Calculated properties

## w-AlN, iridium-on-aluminum substitution (IrAl), charge 0, spin 1, about C3v symmetry, nucleus: Al with 4 N at 1.88 to 1.91 Å, 3.21 Å from the atom with the most spin, mean of 3 alike
PBEsol on HSE06 geometries results
e²qQ/h of ²⁷Al: 2.73 MHz
spin density integrated over the atom's Voronoi cell: 0.005 electrons